Task: estimate the r²SCAN+rVV10 result for rock-salt ZnO with 4 Be for Zn in 16 formula units (one quasi-random cell, stress-free, space group P1) (remark: not checked against measurements; the rock-salt cell is probably only metastable; the rock-salt cell is far from its ideal form; functionals give different forms of the rock-salt cell).
Answer: average bond length dav of Be 1.639 angstrom, smallest nearest-neighbor distance around Be 1.536 angstrom, effective coordination number of Be 3.7, Δr_max(Be) from the ideal site 1.20 angstrom, average bond length dav of Zn 2.065 angstrom and smallest nearest-neighbor distance around Zn 1.930 angstrom